compound; symmetry; theory; net magnetization [μB/atom]
hexagonal N2H8MnF6; P6_3mc, no. 186; r2SCAN+U+rVV10; 0.18
monoclinic Ga2Cu4Ti3; C2/m, no. 12; r2SCAN meta-GGA; 0.00
MgMnZn4; F-43m; r2SCAN meta-GGA; 0.00
Ac2Al2Ge; Cmcm; r2SCAN meta-GGA; 0.00
orthorhombic ReLi2Cl6; Pnnm, no. 58; r2SCAN meta-GGA; 0.00
rhombohedral Zn8NbZr2Hf; R3m, no. 160; r2SCAN meta-GGA; 0.00
orthorhombic AmAl2LaO6; Imm2, no. 44; r2SCAN meta-GGA; 0.60
trigonal PuLiCsBr6; P-31c, no. 163; r2SCAN+rVV10; 0.44
rhombohedral Co2Fr3Br8; R-3m, no. 166; r2SCAN+U+rVV10; 0.38
trigonal Mn2YO6; P-31m, no. 162; r2SCAN+U; 0.56
orthorhombic Y6GeSe4; Cmcm, no. 63; r2SCAN+rVV10; 0.11
tetragonal IrMn4V5; P4/mmm, no. 123; r2SCAN meta-GGA; 0.01
NiCl2F2; P4/mbm; r2SCAN+U+rVV10; 0.00
hexagonal AuSc4C2Sb; P-6m2, no. 187; r2SCAN meta-GGA; 0.09
CsMoF6; Immm; r2SCAN+U; 0.12
monoclinic Al2Fe3B2; P2/m, no. 10; r2SCAN meta-GGA; 0.00